DFT results

[PBEsol] NiPt in P3m1: V/N = 13.0 Å3/atom